Simulation summary

With r2SCAN+rVV10, we obtain for 5-atom Pt cluster on CH3-covered Si(111) with full coverage of one CH3 on each top-layer Si atom (lowest form found, unreacted with the surface) (remark: this method missed its lab check; includes a change of depth between the clusters; a larger cell may hold a lower, longer shape; rests on an intact structure that is metastable against reacting with the surface) a splitting energy into 3-atom + 2-atom adsorbed clusters of 2.34 eV.
With RPBE, we obtain for a 5-atom Ni cluster on θ-TaN(0001) with a full layer of NH in the sites of the next N (lowest form found, unreacted with the surface) (remark: the same calculation in r2SCAN+rVV10 missed its lab check; a lower flat form between the capping groups may have been missed; a much lower form may have been missed; rests on an intact structure that is metastable against reacting with the surface; the flat form may be barely stable, or a saddle; an idealized termination) a splitting energy into 3-atom + 2-atom adsorbed clusters of 0.38 eV.